Simulation summary

hexagonal tantalum(III) nitride in P-6m2, randomly placed Al atoms on Ta sites, defect-to-lattice-site ratio 5.9:100, corresponding to 12% of the tantalum positions | DFT-PBEsol | closest Al···Al contact: 2.71 Å | shortest Al–Ta distance: 2.78 Å | shortest Al–N distance: 2.03 Å | closest Ta···Ta contact: 2.82 Å | shortest Ta–N distance: 2.15 Å | closest N···N contact: 2.67 Å